Calculated properties

CsRb2Au3Sb2 (space group R-3m); LDA; atomic volume 29.9 Å3/atom
RhRu2 (space group No. 155); r2SCAN; (ρλ)_c 5.958 10⁻¹⁶ Ω m²
GaMgTaZn (space group No. 119); PBEsol+SOC; near-Fermi-level density of states (DOS, window half-width ≈ 0.2 eV) 0.762 states/eV per atom; average v_F 3.144 10⁵ m/s
FeMn2Ni (space group No. 25), at 2 GPa; MACE-MPA-0 (machine-learned potential); atomic volume 10.8 Å3/atom
CuSe3SrY (space group No. 63); optB88-vdW; calculated smallest valence-to-conduction band gap at the same k-point 1.328 eV
AlAs3In3Sb (space group No. 8); HSE06; atomic volume 28.5 Å3/atom
MoNb2P4Ta (space group No. 156), on the lattice of TaW2MoP4; SCAN; calculated electronic band gap 0.00 eV
GeHfO4 (space group No. 31), on the lattice of HfZrO4; PBEsol; static relative permittivity 36.7
N2PTl (space group No. 227); r2SCAN (remark: doubtful); hole conductivity effective mass (directional harmonic mean) 0.730 m₀
moganite (O2Si) (space group No. 15), +3% biaxial strain in the (100) plane, other dimensions held; PBEsol; calculated electronic band gap 5.57 eV [experiment: unstrained O2Si (phase not stated): band gap = 9.0 eV (indirect)]
Ge2Nb2Y (space group No. 139), on the lattice of YV2Ge2; HSE06; softest optical mode frequency at q = 0 (negative if unstable) 167.5 1/cm
In2Se5 (space group No. 87); PET-OMAD-S (machine-learned potential); atomic volume 26.5 Å3/atom